crystal; system; theory; min. Wiberg BO for Ce–O(carboxyl); highest Ce–O(carboxyl) Wiberg bond order; Wiberg index W_Ce–OH; smallest Ce–O(water) Wiberg bond index (WBI); greatest Ce–Ow Wiberg index among the water ligands
aqueous [Ce(C2H3O2)(OH)(H2O)5]⁺; "distorted dodecahedral, doublet, ligand bound by 2 carboxyl O; ligand, in any protonation state: acetate"; ωB97M-V/SMD//B3LYP-D4 with no outer waters; 0.25; 0.28; 0.92; 0.27; 0.28